Simulation summary

r2SCAN on HSE06 geometries run on ferroelectric orthorhombic hafnium dioxide, Ta substituting for Hf next to La substituting for Hf, charge +1, spin 1/2, about C1 symmetry, nucleus: Hf with 7 O at 2.03 to 2.28 Å, 4.0 Å from the atom with the most spin (remark: a lower, rearranged state exists; the electron may be partly the host's own; the isotropic part lacks core polarization) finished: ¹⁷⁷Hf Fermi contact hyperfine interaction = 10.7 MHz, ¹⁷⁷Hf anisotropic hyperfine parameter b (A∥ = a + 2b) = 5.03 MHz